| Formula | Method | Remark | Result |
|---|---|---|---|
| interstitial H in amorphous In-W oxide (In:W = 5:1) | DD-PBE0 | a learned potential made the glass; not checked against measurements; single trapped electrons weren't searched, and may be lower in hybrids | standard deviation over samples of the transition level (+1/-1, between each charge's most stable site, counting only the hydride at -1) 0.09 eV; standard deviation over samples of the transition level (+1/-1, between each charge's most stable site) 0.12 eV |
| an O vacancy in amorphous In-Zn oxide (In:Zn = 1:2) | HSE06 (relaxed in HSE06) | a learned potential made the glass; not checked against measurements; the RPA puts such levels lower in energy; some of its traps are shallow in r2SCAN, and may ionise in a larger cell | standard deviation over samples of the transition level (+2/0, between each charge's most stable site) 0.11 eV |